Calculated properties

Si22C22O33H66 supercell representing low-k OSG (SiCOH) with one terminal methyl per Si, one CH4 molecule, lowest-energy site in one cell, centered 2.81 Å from the nearest atom of the pristine glass, shortest H–H contact 2.43 Å
functional: rev-vdW-DF2 on r2SCAN+rVV10 geometries
remark: not checked against measurements; the glass is a bond-switching model
incorporation energy E_inc (free-gas reference, negative means bound): -0.30 eV

gas-phase reaction SiH3OCH(CH3)2 → SiH3OCHCH3 + CH3
functional: ωB97M-V//PBE0-D3(BJ)
remark: not checked against measurements
molar enthalpy of reaction at 298 K: 363.2 kJ mol⁻¹

gaseous AsOF3, name: trifluorooxoarsenic
functional: ωB97M-V//ωB97X-D3(BJ)
O 2p component of the MO emptied upon vertical ionization: 86 %
F 2p component of the MO emptied upon vertical ionization: 6 %
As 4p component of the MO emptied upon vertical ionization: 5 %
rms radius of the hole orbital for vertical ionization: 1.1 Å

the gas-phase dissociative electron attachment e⁻ + acac → CH3C(O)CHCO + CH3⁻, parent molecule: the neutral radical of the acetylacetonato ligand
functional: ωB97M-V//ωB97X-D3(BJ)
remark: not checked against measurements
thermochemical onset at 0 K: 1.17 eV

bimolecular gas-phase exchange WCl6 + SiH2Cl2 → WHCl5 + SiHCl3
functional: transition-state theory with Eckart tunneling on ωB97M-V//ωB97X-D3(BJ)
remark: not checked against measurements
log₁₀[k∞(100 °C)/(cm³ molec⁻¹ s⁻¹)]: -27.0
log₁₀[k∞(200 °C)/(cm³ molec⁻¹ s⁻¹)]: -24.4
log₁₀[k∞(300 °C)/(cm³ molec⁻¹ s⁻¹)]: -22.7
log₁₀[k∞(400 °C)/(cm³ molec⁻¹ s⁻¹)]: -21.5

bare monoclinic HfO2(-111), etch step *HfF + HF(g) → *HfF-F + H (on 1 O) (HF splitting its H-F bond; once the site has reacted with 1 HF), 1.31 nm² cell
functional: RPBE//r2SCAN+rVV10
remark: not checked against measurements; a higher saddle may lie on the way; the saddle covers only a later part of the step
activation energy from the initial state: 0.16 eV
transition-state energy vs. reactants at infinite separation: -0.73 eV

amorphous SiO2 with 4.1 OH/nm², reaction O-H* + Hf(OiPr)4 → O-Hf(OiPr)3* + iPrOH (Hf(OiPr)4 = tetraisopropoxohafnium) at a full inhibitor layer of (dimethylamino)trimethylsilane (bound by SiMe3(NMe2) + H* → SiC3H9* + C2H7N; 2.8 per nm²), A = 1.45 nm² per cell
functional: ωB97M-V//r2SCAN+rVV10
remark: not checked against measurements; one patch of a glass that a learned potential made; the slab has a lower form
ETS − E(separated reactants): 0.14 eV
transition-state energy relative to the adsorbed state: 1.08 eV
ΔETS, inhibited minus uninhibited surface, each at its best site: 1.40 eV
adsorbed-product state energy with respect to the isolated reactants: -0.13 eV
reaction energy from the separated reactants to the separated products: 0.14 eV

monolayer HfS2 on a polar monolayer of CuInP2S6, √3×√3 on 1×1 cells, rotated by 30°, the polar layer strained to fit, the polar layer's dipole away from HfS2, which lies on its side without the Cu
functional: HSE06 on r2SCAN+rVV10 geometries
remark: not checked against measurements
energy of the HfS2 valence-band top with respect to the polar layer's valence-band top: 0.137 eV
HfS2 VBM vs. vacuum below the polar layer: -6.513 eV
conduction band offset ΔEc (HfS2 minus polar layer): -0.240 eV
conduction-band minimum (CBM) energy of HfS2, with the vacuum level below the polar layer set to zero: -4.424 eV

one boron atom incorporated substitutionally on the silicon sublattice of TiSi2 (C54 phase) 2.8 Å below the Si/Ti-terminated (131) surface, axes chosen so that a < b < c
functional: r2SCAN+rVV10 on rescaled rev-vdW-DF2 geometries
remark: the same calculation in rev-vdW-DF2 missed its lab check on pure metals
B-on-Si defect formation energy E_f (chemical potentials: gas-phase BH3 − 3/2 H2 for B, elemental solid for Si): 0.49 eV
segregation energy relative to the equivalent site 4.6 Å below the surface (negative if this site is favored): -0.23 eV

a free-standing (101) film of 7 cation layers cut from polar orthorhombic (Pca21) ZrO2, polar axis c, bare
functional: r2SCAN+rVV10
remark: not checked against measurements; it may have no barrier to the lower form; only metastable
avg. O bond length (O CN = 2, positive polar face): 2.02 Å
mean QTAIM charge of O with 2 nearest-neighbour cations at the polarisation's positive face: -1.28 e
avg. O bond length (O CN = 3, positive polar face): 2.15 Å
mean QTAIM charge of O with 3 nearest-neighbour cations at the polarisation's positive face: -1.32 e

Ru(0001) fully covered with fcc-site H, reacted CH3 (turned into CH4 (with H from the slab, with no bond to the surface)), coverage 0.99 × 10¹⁴ cm⁻²
functional: r2SCAN on r2SCAN+rVV10 geometries
remark: other products may be lower
WF after adsorption: 4.96 eV

Pb2ZrTiO6 (space group R3m), point defect Ga_Zr
functional: DD-RSH-CAM
remark: this method missed its lab check
(-1/+1) transition level above the valence band: 0.59 eV
(-1/+1) transition level below the conduction band: 3.79 eV

first transition state in the aqueous cleavage of the Ge-Ge bond of GeH3-GeH3 (a cluster model of germanium) by OH⁻, 3 further explicit waters, etchant at 1 mol/L, direct path with no adduct; at this point: Ge-O forms, Ge-Ge breaks and H transfer
functional: ωB97M-V/SMD//B3LYP-D4
Wiberg bond order (WBO) of the germanium–germanium bond to the leaving group: 0.40
IAO atomic charge at the Ge centre: 0.66 e
intrinsic atomic orbital (IAO) charge of the departing germanium: -0.26 e
bond order (Wiberg) of the nascent Ge–O bond: 0.52

nitrogen-doped diamond (Fd-3m, 0.781% of C sites substituted, 1.4×10²¹ cm⁻³), periodic impurity array (q = 0), undoped r2SCAN latt. params., site sym. 3m, w/o SOC
functional: r²SCAN
remark: not checked against measurements; other states lie between the host-like edges
calculated ΔEg on doping (host-like band edges): -0.045 eV

substitutional F on the O site in amorphous Ga-Zn-O (Ga:Zn = 2:1), O site originally coordinated by two Ga at 1.81 and 1.88 Å and one Zn at 1.99 Å
functional: HSE
remark: a learned potential made the glass; not checked against measurements; one site in one model
(-1/+1) transition level below the conduction band: -0.02 eV

trifluoroacetylacetone (enol) adsorbed on bare anatase TiO2(101), molecular adsorption, coverage 0.86 nm⁻²
functional: r2SCAN+rVV10
surface deformation energy: 0.22 eV
ΔE_def of the adsorbate: 0.22 eV
E_int between the deformed adsorbate and surface: -1.68 eV
ΔEc,nl on adsorption (nonlocal dispersion term): -0.42 eV